First-principles data

## ferroelectric orthorhombic HfO₂, Oᵢ–Oᵢ center, C1-symmetric defect at the 3-fold O site, q = 0
DFT (r2SCAN) results
bond length O-O (the shortest at the defect): 1.457 Å
bond length O-O (the 2nd shortest at the defect): 1.461 Å
net spin moment: 0 μB